Simulation summary

[HSE06] Nb7 Ta1 (I4/mmm, #139), (100)-oriented surface, 9.2 Å film: E_vac − EF = 4.7 eV
[SevenNet-0 (machine-learned potential)] Sc2SbTe (R3m), neutral Sc-on-Te antisite, 28-atom cell, from the pure elements: energy of formation = 3.8 eV
[PBEsol] Cu1 Sn2 (Fm-3m, #225), (311)-oriented surface, 9.6 Å film: E_vac − EF = 4.2 eV
[HSE06] Y2GaSnGe (P21/m), Al substituting for Ga, 1 in 6: energy of substitution = 0.4 eV
[r2SCAN+rVV10] Cr1 F6 Mo1 (R-3, #148), Bi dopant on a Mo site (Bi_Mo), 1 in 4: total spin magnetic moment of the cell = 21 μB, largest local spin magnetic moment μ_spin = 2.606 μB
[PBEsol] Ca5 Mg1 S6 (C2/m, #12) (remark: without LO-TO splitting): top zone-centre optical mode = 287 cm⁻¹
[r2SCAN-L] MoB (C2/c), Zr substituting for Mo, 1 in 14 (remark: doubtful: it includes the strain energy of another functional's geometry): energy of substitution = -0.6 eV
[PBEsol+SOC] Ag1 Ga1 Sn2 (P4/mmm, #123), Ge dopant on a Sn site (Ge_Sn), 25% Ge: density of states N(E) averaged over approximately EF ± 0.4 eV = 0.360 states/eV per atom
[MACE-MPA-0 (machine-learned potential)] NaLiMgZrSe4 (P2/m): average volume per atom = 22 A^3/atom
[r²SCAN] Fe2 Lu1 Si2 (I4/mmm, #139), (100)-oriented surface, 7.7 Å film: density of states N(E) averaged over approximately EF ± 0.2 eV = 0.608 states/eV per atom, degree of spin polarisation around EF = -21.32 %, largest local spin magnetic moment μ_spin = 2.354 μB
[r²SCAN] Au4 Ba1 La1 (P6/mmm, #191): lattice constant a = 4.800 Å, c-axis lattice parameter = 7.977 Å, ρ = 11.10 g/cm^3, avg. NN distance rNN = 2.988 Å, closest atom–atom distance = 2.771 Å
[r2SCAN+D3(BJ)] Cl2 Sc2 Se1 Te1 (C2/c, #15) (remark: doubtful): direction-averaged hole mass mh (harmonic mean) = 0.472 m_e